First-principles data

crystal  case  method  remark  result
fluorinated β-Ga2O3(010), with 11.6 F per nm²  ligand transfer F* + SiHCl(CH3)2 → Cl* + SiHF(CH3)2, which hands Cl to a top Ga atom (originally bonded to 3 F and 2 O), 1.37 nm² cell  r2SCAN+rVV10  the surface is metastable, as it has a lower form  Bader charge of the reacting Ga atom at the transition state 2.04 e; Bader charge of the reacting F atom at the transition state -0.84 e; Bader charge of the reacting Si atom at the transition state 2.91 e; Bader charge of the reacting Cl atom at the transition state -0.59 e
otherwise bare GaN(10-10)  reaction H* + H* → H2(g) (recombinative desorption) at two top atoms that surface each other across a trough (Ga-H and N-H), lateral cell area of 1.32 nm²  r2SCAN+rVV10  -  Bader charge of the reacting Ga atom at the transition state 1.59 e; Bader charge of the reacting N atom at the transition state -1.55 e
GaAs(110), with one OH on each top Ga and one H on each top As  etch step *AsH + HF(g) → F (on 1 Ga) + *AsH-H (HF splitting its H-F bond), A = 1.35 nm² per surface cell  r2SCAN+rVV10  the surface is metastable, as it has a lower form  Bader charge of the reacting Ga atom at the transition state 1.29 e; Bader charge of the reacting As atom at the transition state -0.38 e; Bader charge of the reacting F atom at the transition state -0.75 e; Bader charge of the reacting H atom at the transition state 0.64 e